We ran DFT-PBEsol on Mg2AlSi2 [Immm] (-0.8% uniaxial strain along [010]) and found that its density of states within about 0.2 eV of the Fermi level is 0.347 states/eV per atom, its energy relative to the unstrained cell is 0.604 meV/atom and its uniaxial stress, positive in tension is -1.425 GPa. When orthorhombic PtCo₃ [Imm2, No. 44] is calculated with PET-OMat-S (machine-learned potential), the formation energy is 0.0 eV/atom. When trigonal SnPt₂S₃Se₃ [P3m1, No. 156] (under biaxial strain of -2.4% in the (0001) plane, other dimensions fixed) is calculated with r²SCAN+D3(BJ), the mean electron effective mass is 0.51 m_e. When tetragonal FePt₂Zn [P4/mmm, No. 123] ((001) in-plane biaxial strain of -1.2%) is calculated with DFT-PBEsol, the strain normal to the (001) plane is 1.535 %. When tetragonal Tl₂VSCl₅ [I4mm, No. 107] ((001) in-plane biaxial strain of +3%) is calculated with DFT-HSE06, the computed band gap is 2.0 eV. When monoclinic Ta₂CrTe₆ [C2/m, No. 12] is calculated with rVV10, the volume is 28 Å³/atom. When FeCo9Ni2 [P3m1] is calculated with DFT-PBEsol, the volume is 10 Å³/atom. We ran DFT (LDA) on TiMnSb [P4/nmm] (+1.12% shear strain between [001] and [100]) and found that its density of states within about 0.2 eV of the Fermi level is 0.537 states/eV per atom. When tetragonal TiCo₄Al₃ [P4/mmm, No. 123] (under biaxial strain of +2.4% in the (110) plane, other dimensions fixed) is calculated with DFT-r2SCAN, the energy relative to the unstrained cell is 17.60 meV/atom and the mean in-plane stress, positive in tension is 9.907 GPa. We ran DD-RSH-CAM on monoclinic GeFBr [P2₁/m, No. 11] (using the SnFBr cell parameters) and found that its computed band gap is 5.1 eV. We ran DFT (LDA) on NbIr [P4/mmm] (-2% uniaxial strain along [001]) (remark: doubtful) and found that its energy relative to the unstrained cell is 6.602 meV/atom. We ran DFT-PBEsol on monoclinic HfMoZr₄N₆ [Pm, No. 6] and found that its volume is 11 Å³/atom. When tetragonal Tl₂TeCl₄Br₂ [I4/mmm, No. 139] is calculated with LAK, the mean electron effective mass is 0.51 m_e. We ran DFT-PBEsol on orthorhombic HfZr₆In [Amm2, No. 38] (+1.6% strain applied along the [001] axis) and found that its volume is 22 Å³/atom. We ran r²SCAN+rVV10 on CsCl-type iron monosilicide ((111) in-plane biaxial strain of +1.5%) and found that its volume is 10 Å³/atom. We ran DFT-r2SCAN on Fe2CoNiB4 [Amm2] (+0.5% biaxial strain in the (010) plane) and found that its computed band gap is 0.0 eV.